{"formula": "alpha-quartz SiO2", "sg": "P3_221", "case": "F–P defect pair (F_O–P_Si), charge state 0, C1 symmetry", "xc": "r2SCAN", "mean P–O distance (defect P to 3 O neighbours) [angstrom]": 1.624, "F-Si bond distance at the defect site [angstrom]": 1.575, "net spin magnetic moment [μB]": 0}